- triclinic ZrPd7Au4 (space group P-1): DFT (r2SCAN) electrons per atom (filled shells, Zr 4d) 2.7, band centre from the Fermi level (filled shells, Zr 4d) -3.45 eV, electrons per atom (filled shells, Pd 4d) 9.4, band centre from the Fermi level (filled shells, Pd 4d) -2.63 eV, electrons per atom (filled shells, Au 5d) 9.7, band centre from the Fermi level (filled shells, Au 5d) -4.38 eV